{"formula": "Hg3Zn2SeTe4", "sg": "Cm, #8", "case": "V_Zn⁰ defect (next to 3 Se and 1 Te), 30-atom supercell, elemental reference states", "xc": "PBE", "remark": "doubtful: it includes the strain energy of another functional's geometry", "ΔEf [eV]": 1.5}